First-principles data

Compound & Case & Functional & Remark & ΔE$_{TS}$ relative to the clean surface (gas-phase reference for both) [eV] \\
\hline
SiH$_2$I$_2$* → SiH$_2$I* + I* on F-precovered, Si-terminated NbSi$_2$(10-12) (16.3 F/nm²) & A = 1.53 nm² & RPBE//rev-vdW-DF2 & the layer has a lower arrangement that the search missed; the surface itself rearranges; the layer rearranges into a higher form than its reference, and a lower one may exist; may include a further rebuilding of the surface; only an estimate, as no saddle converged; it binds differently on the clean surface & 3.33 \\
N$_2$O* → NO* + N* on Ru(0001) with 1.9 chd per nm² & 1.59 nm² cell, chd: 1,3-cyclohexadiene & rev-vdW-DF2 & this method missed its lab check on clean surfaces' barriers; the clean surface's value is doubtful; the clean surface's cell may differ in width & -0.22 \\
reaction Cu(P(CH3)3)(acac)* → Cu(acac)* + P(CH3)3* on Al-terminated θ-CuAl2(001) precovered with 16.4 H per nm² & 1.83 nm² cell, acac: acetylacetonate & rev-vdW-DF2 & this method missed its lab check on clean surfaces' barriers; the saddle has no imaginary mode on a rigid slab; the surface itself rearranges; the layer rearranges into a higher form than its reference, and a lower one may exist; may include a further rebuilding of the surface; the clean surface's value is doubtful & 1.87 \\
Al(CH$_3$)$_2$Cl* → Al(CH$_3$)$_2$* + Cl* reaction on dmap-precovered (2.4 dmap/nm²) NiAl(110) with Al/Ni termination & 1.64 nm² cell, dmap: 1-dimethylamino-2-propoxide & RPBE//rev-vdW-DF2 & the layer has a lower arrangement that the search missed; the clean surface's cell may differ in width & 0.26 \\
the reaction Al(CH3)2Cl* → Al(CH3)Cl* + CH3* on Al/Co-terminated CoAl(110) precovered with 14.3 Al per nm² & 0.91 nm² cell & rev-vdW-DF2 & this method missed its lab check on clean surfaces' barriers; the clean surface's value is doubtful & -0.22 \\
CH$_3$CH$_2$I* dissociation to CH$_3$CHI* and H* on the Ir(111) surface at a Cp precoverage of 1.9 nm⁻² & A = 1.61 nm² & r2SCAN+rVV10//rev-vdW-DF2 & the same calculation in rev-vdW-DF2 missed its lab check on clean surfaces' barriers; the layer has a lower arrangement that the search missed; the clean surface's cell may differ in width; further bonds break past the saddle & 0.48 \\
reaction Rh(hfac)(CO)2* → Rh(hfac)(CO)* + CO* on Rh(211) precovered with 1.1 hfac per nm² & 1.78 nm² cell, hfac: hexafluoroacetylacetonate & rev-vdW-DF2 & this method missed its lab check on clean surfaces' barriers; it binds differently on the clean surface & 0.55 \\
SiH$_3$Cl* → SiH$_3$* + Cl* on Br-precovered, Si-terminated Mo$_3$Si(110) (7.4 Br/nm²) & A = 1.35 nm² & r2SCAN+rVV10//rev-vdW-DF2 & the same calculation in rev-vdW-DF2 missed its lab check on clean surfaces' barriers; the layer rearranges into a higher form than its reference, and a lower one may exist; it binds differently on the clean surface & 2.44 \\
reaction MoO2(acac)2* → MoO2(acac)* + acac* on Mo(110) precovered with 1.1 acac per nm² & 1.75 nm² cell, acac: acetylacetonate & r2SCAN+rVV10//rev-vdW-DF2 & the same calculation in rev-vdW-DF2 missed its lab check on clean surfaces' barriers; the barrier may be far too high, as the path may not begin at the reactant's lowest pose; the search may have missed a lower arrangement of the layer; the clean surface's value is doubtful & 0.24 \\
W(CH$_3$)$_6$* → W(CH$_2$)(CH$_3$)$_5$* + H* on Si-terminated tetragonal WSi$_2$(112) with 14.5 preadsorbed Si atoms/nm² & A = 1.24 nm² & rev-vdW-DF2 & this method missed its lab check on clean surfaces' barriers; the search may have missed a lower arrangement of the layer; a lower path, on which other bonds change too, may exist; the barrier may be too low, as DFT didn't follow the whole path; it binds differently on the clean surface; the clean surface's value is doubtful & 1.27 \\
the reaction Ni(tmeda)Cl2* → Ni(CH3N(CH2)CH2CH2N(CH3)CH3)Cl2* + H* on Ni/Si-terminated NiSi(111) precovered with 2.6 N(CH3)2 per nm² & 1.54 nm² cell, tmeda: tetramethylethylenediamine & r2SCAN+rVV10//rev-vdW-DF2 & the same calculation in rev-vdW-DF2 missed its lab check on clean surfaces' barriers; the barrier may be too low, as DFT didn't follow the whole path; may be bound too weakly, as this method favours another spin; it binds differently on the clean surface & 1.08 \\
reaction H2* → 2 H* on Al-terminated Al3Ti(110) precovered with 3.6 N(CH3)2 per nm² & A = 1.4 nm² & r2SCAN+rVV10//rev-vdW-DF2 & the same calculation in rev-vdW-DF2 missed its lab check on clean surfaces' barriers; DFT didn't follow the whole path; the clean surface's value is doubtful & 0.03 \\
dissociation of adsorbed Ni(CH$_2$CHCH$_2$)$_2$ into Ni(CH$_2$CHCH$_2$)(CH$_2$CHCH)* and H* on Ni-terminated δ-Ni$_2$Si(100) (lattice parameters b < a < c) bearing 5.7 Cl atoms per nm² & A = 1.05 nm² & rev-vdW-DF2 & this method missed its lab check on clean surfaces' barriers; it binds differently on the clean surface & 1.67 \\
reaction H$_2$* → 2 H* on Cl-precovered (8.6 nm⁻²), Al/Sc-terminated Al$_3$Sc(111) & A = 1.16 nm² & rev-vdW-DF2 & this method missed its lab check on clean surfaces' barriers; it binds differently on the clean surface & 0.31 \\
the reaction Si3H8* → SiH3SiH2SiH2* + H* on Si-terminated PtSi(011) (axes b < a < c) precovered with 4.4 PF3 per nm² & 1.58 nm² cell & RPBE//rev-vdW-DF2 & the layer has a lower arrangement that the search missed; the search may have missed a lower arrangement of the layer; the clean surface was searched harder than the layer; the saddle is mainly another motion than the bond's breaking; it binds differently on the clean surface & 0.68 \\
CoH(PF$_3$)$_4$* → CoH(PF$_3$)$_3$* + PF$_3$* on I-precovered (3.8 nm⁻²) Co/Si-terminated CoSi(100) & A = 1.56 nm² & rev-vdW-DF2 & this method missed its lab check on clean surfaces' barriers; the search may have missed a lower arrangement of the layer; the clean surface's value is doubtful & 0.88 \\